DFT results

| Compound | Space group | System | Functional | Remark | Result |
|---|---|---|---|---|---|
| C8H12N4 | P-1, No. 2 | uniaxially strained by -2.4% along [001] | HSE06+D3 | - | calculated E_g 4.79 eV |
| SrP | P6_3/mmc, No. 194 | relaxed from the NiAs structure type | DFT (PBEsol) | - | electronic density of states near the Fermi level (within about 0.2 eV) 1.068 states/eV per atom; average electron speed at the Fermi level 3.262 10⁵ m/s; energy relative to the C2/m phase 272.8 meV atom⁻¹ |
| SnInBiTe4 | - | 2D sheet, ε_xx = +3%, other strain components zero, x ∥ shortest lattice vector | AM05 | - | calculated E_g 0.36 eV |
| In2B3P4Sb | Cm, No. 8 | - | DFT (PBEsol) | - | ΔE_f 0.04 eV/atom |
| SnTe3 | P4/nmm | on the lattice of PbTe3 | r2SCAN meta-GGA | doubtful | electronic density of states near the Fermi level (within about 0.2 eV) 0.464 states/eV per atom |
| TiNiCo2 | P4/mmm, No. 123 | under 5 GPa | SCAN | doubtful | electronic density of states near the Fermi level (within about 0.2 eV) 0.384 states/eV per atom; average electron speed at the Fermi level 3.828 10⁵ m/s; spin polarization near E_F -85.29 %; largest on-site spin moment 1.345 μ_B |
| InSnBi | Pnma, No. 62 | - | MACE-MPA-0 (machine-learned potential) | - | ΔE_f 0.04 eV/atom |
| Rb2AgYF6 | Fm-3m, No. 225 | - | SevenNet-0 (machine-learned potential) | - | volume per atom 20.0 Å^3/atom |
| HgInGa4Se8 | P-42m | - | BLYP | doubtful: it relaxed to a cell whose proportions differ from the given one's by over 8% | electronic density of states near the Fermi level (within about 0.4 eV) 0.197 states/eV per atom |
| PtCu2Al3 | P4/mmm, No. 123 | - | EAM (force field) | doubtful: it relaxed to a cell whose proportions differ from the given one's by over 8% | wavenumber of the lowest-lying optical phonon at the Brillouin zone centre (negative if imaginary) 82.00 1/cm |
| C14H14Cl2N2OZn | P-1 | at 2 GPa | r2SCANh | - | calculated E_g 2.46 eV |
| GdAg3Si2 | Imma, No. 74 | - | PBE+U | - | ΔE_f -0.10 eV/atom |